We ran r²SCAN on r²SCAN+rVV10 geometries on a Br atom (bonded to Ta; Br-Ta 2.40 Å) of intact adsorbed TaBr5 on α-cristobalite SiO2(101) with 4.9 single silanols per nm² (coverage 0.61 per nm²) and found that its ground-state partial charge on Br from Bader analysis is -0.40 e, its Bader charge of Br with the core hole (hole charge included) is 0.17 e and its adsorbate Bader electron gain in the core-hole state (overstates charge transfer) is 0.10.

When an arsenic dopant on a magnesium site in MgO (magnesia) (1 × 10²⁰ cm⁻³ neutral defects, each with 1 unpaired spin) is calculated with PBEsol (partly with r²SCAN force constants) + T-matrix and Boltzmann transport (remark: the same calculation in r2SCAN missed its lab check; leaves out scattering by the defect's spin or reorientation), the average phonon-defect relaxation rate 1/τ at 2 THz, mass mismatch only is 0.56 ns⁻¹, the average phonon-defect relaxation rate 1/τ at 3 THz, mass mismatch only is 4.5 ns⁻¹, the average phonon-defect relaxation rate 1/τ at 4 THz, mass mismatch only is 34 ns⁻¹, the average phonon-defect relaxation rate 1/τ at 6 THz, mass mismatch only is 140 ns⁻¹, the average phonon-defect relaxation rate 1/τ at 8 THz, mass mismatch only is 30 ns⁻¹ and the average phonon-defect relaxation rate 1/τ at 12 THz, mass mismatch only is 18 ns⁻¹.

When the recoil ejection of O from the surface of rearranged form of bare monoclinic HfO2(001) (kick along the outward normal to the O atom, which has 4 O-Hf bonds to the surface and lies 2.13 Å below the highest atom, 1.06 nm² cell at 0 K, one trajectory after a recoil of 13.89 eV) is calculated with r²SCAN molecular dynamics, the outward normal displacement of O at t = 4.23 fs is 0.54 angstrom, the outward normal displacement of O at t = 8.79 fs is 1.07 angstrom, the outward normal displacement of O at t = 12.97 fs is 1.52 angstrom, the outward normal displacement of O at t = 18.6 fs is 2.05 angstrom, the outward normal displacement of O at t = 25.14 fs is 2.58 angstrom and the outward normal displacement of O at t = 31.26 fs is 3.01 angstrom.

When the reaction O-H* + SnMe4 → O-SnMe3* + CH4 (first ligand exchange) on hydroxylated α-Al2O3(0001), with 15.3 bridging OH per nm² (1.37 nm² cell) is calculated with HSE06-D3(BJ)//r²SCAN+rVV10, the lowest unoccupied energy level of the product slab with respect to vacuum, without any gaseous by-product is -0.81 eV.

When an additional zinc atom in the amorphous Si2N2O matrix (+2 charge state, Fermi level at the middle of the gap, averaged over supercells using the most stable site in each) is calculated with DFT-r2SCAN (remark: not checked against measurements; a learned potential made the glass; the guest binds to a flaw of the glass in some cells), the E_sol vs. bulk Zn is 2.37 eV and the E_sol (ref. free Zn atom) is 0.90 eV.

We ran ωB97M-V/C-PCM//B3LYP-D4 on aqueous-phase Si-C bond scission by acidic hydrolysis (H3O⁺) in the Si(OH)3-CH2Si(OH)3 cluster model of SiC or SiCO (dissociative route in 1 M etchant with 3 extra explicit solvent waters) (remark: this method missed its lab check; probably too high, as the hydronium must stay beside the bond) and found that its overall free-energy barrier ΔG‡ (25 °C, largest climb from the reactants or any earlier minimum) is 166.7 kJ/mol and its common logarithm of the transition-state theory (TST) rate per bond per second in 1 molar etchant at 25 °C is -16.4.

We ran RPBE on C diffusion along the Σ13 (31-40)[0001] symmetric tilt grain boundary in hcp Ru (remark: the same calculation in r2SCAN missed its lab check) and found that its diffusion barrier of interstitial C along [0001] is 0.68 eV and its diffusion barrier of interstitial C along [5-720] is 1.67 eV.

We ran harmonic transition-state theory on r²SCAN+rVV10//rev-vdW-DF2 on the reaction MoF6* + B* → MoF5* + BF* on Mo(110) precovered with 23.2 B per nm² (1.12 nm² cell) (remark: the same calculation in rev-vdW-DF2 missed its lab check on clean surfaces' barriers; the path's real top is probably higher; only an estimate, as no saddle converged) and found that its 200 °C forward rate constant per site at unit coverages, log10(k/s⁻¹) is 8.9, its 300 °C forward rate constant per site at unit coverages, log10(k/s⁻¹) is 9.7 and its 400 °C forward rate constant per site at unit coverages, log10(k/s⁻¹) is 10.3.

We ran HSE06 ΔSCF on r²SCAN+rVV10 geometries on a surface Ga atom (bonded to 3 N, and to Cl of the adsorbate; level with the adsorbate-free surface's top heavy atom) beside intact adsorbed AlMe2Cl on bare (10-10) face of GaN (coverage 1.01 × 10¹⁴ cm⁻²) (remark: its lab check passed, but had no case like this; at best metastable, as a reacted form is lower) and found that its Ga 2p3/2 relative binding energy (substrate line set to zero) is 0.89 eV.

We ran rev-vdW-DF2 on an ordered monolayer of the carboxylic acid C9H18O2 (R-COOH → RCOO* + H*, R = octyl, H* on a surface anion) on clean wz-ZnO(10-10) surface (packing density 2.98 molecules/nm², 1 per supercell) (remark: this kind of calculation missed its lab check; such changes were mostly too negative) and found that its ΔWF upon coating (vacuum-level offset, band bending not included) is -0.78 eV.

When the reactant complex of the gas-phase ligand exchange PtCl2(CO)2 + Al(C2H5)3 → Pt(C2H5)Cl(CO)2 + Al(C2H5)2Cl (singlet) is calculated with ωB97X-D3(BJ), the platinum–chlorine distance for the bond that the reaction cleaves is 2.30 angstrom, the Mayer bond index of the Pt-Cl bond that the reaction cleaves is 0.65, the aluminum–carbon distance for the bond that the reaction cleaves is 1.97 angstrom, the Mayer bond index of the Al-C bond that the reaction cleaves is 1.02, the platinum–carbon distance for the bond that the reaction forms is 3.69 angstrom and the MBO of the Pt–C bond that forms in the reaction is 0.00.

When an O atom (bonded to 2 Ga and 1 Zn; 2.89 Å from the defect) at interstitial H (charge +1; as a hydroxyl; nearest metals Zn at 2.5 Å, Zn at 2.5 Å, Zn at 2.5 Å, Zn at 2.8 Å and Zn at 2.8 Å) in amorphous Ga-Zn mixed oxide with a molar Ga-to-Zn ratio of 1:2 is calculated with HSE06 on r²SCAN geometries (remark: such values missed their lab check; a learned potential made the glass), the ¹⁷O QCC (C_Q) is 5.83 MHz.

When near-interface N_Ge in the GeO2/Ge(001) system (z = 4.0 Å into Ge, with z = 0 at interface 1) is calculated with DFT-HSE06 (remark: one site in one model; this method missed its lab check), the energy of the 0/-1 charge transition level above the valence-band maximum of germanium is 0.03 eV.

When a Zn atom (neighbours O at 1.95, 1.96 and 1.98 Å; nearest metal Zn at 2.70 Å; 2.43 Å from the defect) at an O vacancy holding one H (charge 0; as H on metal; the missing O was bonded to 4 Zn; nearest metals Zn at 1.8 Å, Zn at 1.9 Å, Zn at 2.1 Å, Zn at 2.4 Å and Zn at 3.6 Å) in amorphous Ga-Zn mixed oxide with a molar Ga-to-Zn ratio of 1:5 is calculated with DFT-r2SCAN (remark: a learned potential made the glass; this form is never the stable one in HSE06), the s-projected atomic spin population (PAW sphere) is 0.029 electrons, the α minus β p-electron population in the atom's PAW sphere is 0.035 electrons and the on-site d spin population (PAW sphere) is 0.018 electrons.

We ran harmonic transition-state theory on rev-vdW-DF2 on the reaction Cu(P(CH3)3)(acac)* → Cu(P(CH3)3)* + acac* on Al-terminated θ-CuAl2(001) precovered with 10.9 Al per nm² (1.83 nm² cell, acac: acetylacetonate) (remark: this method missed its lab check on clean surfaces' barriers; the surface itself rearranges; an adsorbed state may be short-lived; it may split as it lands; the saddle has no imaginary mode on a rigid slab; an earlier saddle may be higher) and found that its log10 k_fwd (s⁻¹) at 200 °C is 12.3, its log10 k_fwd (s⁻¹) at 300 °C is 12.3 and its log10 k_fwd (s⁻¹) at 400 °C is 12.3.

When transition state 1 in the aqueous-phase Zr–O scission of the ZrO2 model cluster Zr(OH)3-OZr(OH)3 by HF (2 further explicit waters, etchant at 1 mol/L, a path on which the metal first binds the new group; at this point: Zr-F forms) is calculated with ωB97M-V/SMD//B3LYP-D4, the WBI(Zr–O_leaving) is 0.93, the IAO charge on the central Zr atom is 1.82 e, the leaving-oxygen IAO charge is -0.82 e and the Wiberg index of the developing Zr···F bond is 0.05.